Formula	Symmetry	System	Theory	Average outward displacement of the defect's nearest neighbors [Å]	Maximum change in position of a host atom [Å]
Zr6NO2	Pnnm	neutral O vacancy, 36-atom cell	DFT-r2SCAN	0.039	0.056
In$_6$AlP$_2$As$_5$	No. 8	neutral Vac$_{In}$ (site 4 of 6), supercell of 42 atoms	DFT-r2SCAN	-0.224	0.449
TlCuSe	P4/nmm	neutral Se-on-Tl antisite, 24-atom cell	r2SCAN+rVV10	-0.015	0.282
Y$_2$Rh$_3$Cu	No. 166	neutral Vac$_{Y}$, supercell of 24 atoms	DFT-r2SCAN	-0.069	0.539
FeRh2Sn	I4/mmm	neutral Fe vacancy, 32-atom cell	DFT-r2SCAN	0.010	0.129
Ti2Ru2NiAl	P3m1	neutral Al-on-Ti antisite (next to 3 Al, 3 Ni, 5 Ru and 3 Ti), 36-atom cell	DFT-r2SCAN	-0.007	0.027
ordered CuGa$_{0.75}$Al$_{0.25}$Se$_2$	No. 1	neutral Vac$_{Se}$ (site 4 of 8), supercell of 32 atoms	DFT-PBEsol	0.022	0.661
Y$_3$AlO	No. 221	neutral Vac$_{O}$, supercell of 40 atoms	DFT-r2SCAN	0.006	0.007